First-principles data

gaseous MoO2Cl⁻, triplet, anion of: chlorodioxomolybdenum / B2GP-PLYP-D3(BJ)//ωB97X-D3(BJ) (remark: the singlet is spin-contaminated, so the true gap may differ much; a ground state's spin is unsure) / triplet-to-singlet electronic energy change: 0.06 eV
gaseous Se(SH)⁺, triplet, cation of: (sulfanyl)selenium / B2GP-PLYP-D3(BJ)//ωB97X-D3(BJ) (remark: the singlet is spin-contaminated, so the true gap may differ much; a ground state's spin is unsure) / triplet-to-singlet electronic energy change: 0.03 eV
gaseous MoOFCl, name: chlorofluorooxomolybdenum / r2SCAN-D4//ωB97X-D3(BJ) (remark: the singlet is spin-contaminated, so the true gap is probably about twice this) / triplet-to-singlet electronic energy change: 0.19 eV
gaseous Rh(OMe), name: methoxorhodium / B2GP-PLYP-D3(BJ)//ωB97X-D3(BJ) (remark: the singlet is spin-contaminated, so the true gap may differ much) / triplet-to-singlet electronic energy change: 0.26 eV
gaseous MoBr(CO)2⁻, triplet, anion of: bromodicarbonylmolybdenum / ωB97M-V//ωB97X-D3(BJ) (remark: the singlet is spin-contaminated, so the true gap may differ much) / triplet-to-singlet electronic energy change: 0.18 eV
gaseous RhH, name: rhodium monohydride / B2GP-PLYP-D3(BJ)//ωB97X-D3(BJ) (remark: the singlet is spin-contaminated, so the true gap may differ much) / triplet-to-singlet electronic energy change: 0.25 eV
gaseous TiEt⁻, triplet, anion of: ethyltitanium / PBE0-D3(BJ)//ωB97X-D3(BJ) (remark: the singlet is spin-contaminated, so the true gap is probably about twice this) / triplet-to-singlet electronic energy change: 0.44 eV
gaseous ReO(NH2), name: amidooxorhenium / r2SCAN-D4//ωB97X-D3(BJ) (remark: the singlet is spin-contaminated, so the true gap is probably about twice this) / triplet-to-singlet electronic energy change: 0.17 eV